DFT results

PBEsol run on monoclinic Fe2S3N in Pm finished: density of states within about 0.4 eV of the Fermi energy = 0.516 states/eV per atom, spin polarisation near the Fermi level = -28.10 %, polycrystalline shear modulus in the Voigt-Reuss-Hill approximation = 132.7 GPa, E_Hill = 323.7 GPa, highest Gamma-point phonon wavenumber of the calculated cell = 529.7 1/cm, largest local spin magnetic moment μ_spin = 0.748 μ_B
HSE06 run on tetragonal TiMo7 in P4/mmm finished: density of states within about 0.4 eV of the Fermi energy = 0.420 states/eV per atom
N12 run on La2AgSi3 in Fmmm finished: density of states within about 0.4 eV of the Fermi energy = 0.422 states/eV per atom
optB88-vdW run on tetragonal RuPtAl2 in P4/mmm, Au atom occupying a Pt lattice site, site fraction 1/8 finished: density of states within about 0.4 eV of the Fermi energy = 0.236 states/eV per atom
r2SCAN run on monoclinic Mo4As3P in Pm finished: density of states within about 0.4 eV of the Fermi energy = 0.591 states/eV per atom, polycrystalline shear modulus in the Voigt-Reuss-Hill approximation = 95.09 GPa, E_Hill = 243.3 GPa, energy of mixing ΔE_mix (reference states: MoAs and MoP, both in space group Pnma) = 8.229 meV/atom, ν_H = 0.279, polycrystalline longitudinal sound velocity = 6.085 km s⁻¹
LDA run on Cs2ZnF5 in P4/mmm, neutral F vacancy (5-fold site), 32-atom cell finished: density of states within about 0.4 eV of the Fermi energy = 0.508 states/eV per atom
r2SCAN run on WGe2 in I4/mmm, Zr substituting for W, 1 in 9 finished: density of states within about 0.4 eV of the Fermi energy = 0.266 states/eV per atom
HSE03 run on orthorhombic Mg5Sc3 in Cmmm, Ta atom occupying a Sc lattice site (14-fold site), site fraction 1/12 finished: density of states within about 0.4 eV of the Fermi energy = 0.664 states/eV per atom